Simulation summary

D019 Co₃Nb, (0001) surface, film thickness 8.3 Å / DFT-r2SCAN / average DOS within approximately ±0.2 eV of the Fermi level: 1.565 states/eV per atom
B33 NiZr (#63), (001) surface, film thickness 10.0 Å / DFT-PBEsol / average DOS within approximately ±0.2 eV of the Fermi level: 0.855 states/eV per atom
rhombohedral CoFeSi₄ (#166), (11-20) surface, film thickness 7.6 Å / DFT-PBE (remark: doubtful) / average DOS within approximately ±0.2 eV of the Fermi level: 0.671 states/eV per atom
TiWNi4 (C2/m) / WC / average DOS within approximately ±0.2 eV of the Fermi level: 0.628 states/eV per atom
HfMoN2 (P-6m2) / DFT-PBEsol / average DOS within approximately ±0.2 eV of the Fermi level: 0.612 states/eV per atom / average Fermi velocity: 2.858 10⁵ m/s / Voigt–Reuss–Hill shear modulus: 133.4 GPa / VRH Young's modulus: 350.2 GPa / elastic stiffness coefficient c11: 503.3 GPa / elastic stiffness coefficient c12: 202.5 GPa
fcc Cu, (110) surface, film thickness 5.1 Å / DFT-PBEsol / average DOS within approximately ±0.2 eV of the Fermi level: 0.351 states/eV per atom
orthorhombic SiTi (#65), (100) surface, film thickness 10.9 Å / BLYP / average DOS within approximately ±0.2 eV of the Fermi level: 0.628 states/eV per atom
rhombohedral AsSbSiZn (#160), (11-20) surface, film thickness 6.1 Å / DFT-PBEsol / average DOS within approximately ±0.2 eV of the Fermi level: 0.449 states/eV per atom
Pt2GeSi (Pmma), (100) surface, 9.9 Å film / DFT-PBE / average DOS within approximately ±0.2 eV of the Fermi level: 0.185 states/eV per atom
β-BFe (#62), (010) surface, film thickness 8.8 Å / DFT-PBE / average DOS within approximately ±0.2 eV of the Fermi level: 0.878 states/eV per atom / spin polarisation near the Fermi level: -47.31 % / highest spin magnetic moment among all atomic sites: 1.607 Bohr magnetons
YB2, (11-20) film, about 12 Å thick / PBE+rVV10L / average DOS within approximately ±0.2 eV of the Fermi level: 0.375 states/eV per atom
YNiAl (P-62m), (10-10) surface, 6.0 Å film / WC / average DOS within approximately ±0.2 eV of the Fermi level: 0.851 states/eV per atom
AsMn₂, thin (100)-oriented layer, roughly 7 Å in thickness, outermost Mn sites occupied by Cu / DFT-PBEsol / average DOS within approximately ±0.2 eV of the Fermi level: 0.680 states/eV per atom / spin polarisation near the Fermi level: 8.79 % / highest spin magnetic moment among all atomic sites: 3.244 Bohr magnetons
tetragonal Ir₂Pd (#139), (100) surface, film thickness 6.9 Å / DFT-PBEsol / average DOS within approximately ±0.2 eV of the Fermi level: 1.817 states/eV per atom
orthorhombic AgCa (#63), (010) surface, film thickness 17.1 Å / DFT-PBE (remark: doubtful) / average DOS within approximately ±0.2 eV of the Fermi level: 0.687 states/eV per atom
orthorhombic FeNbO₄ (#65), (100) surface, film thickness 6.5 Å / DFT-PBEsol (remark: not the ground state) / average DOS within approximately ±0.2 eV of the Fermi level: 0.489 states/eV per atom / spin polarisation near the Fermi level: -57.50 % / highest spin magnetic moment among all atomic sites: 3.492 Bohr magnetons